tetragonal ordered Ga0.5Al0.5Sb [#115], hafnium replacing gallium, chemically ordered alloy; r2SCAN+rVV10; minimum Hf–Sb interatomic distance in charge state +1 2.78 Å; Δr(Hf) from the lattice site, q = +1 0.06 Å; minimum Hf–Sb interatomic distance in charge state 0 2.78 Å; Δr(Hf) from the lattice site, q = 0 0.03 Å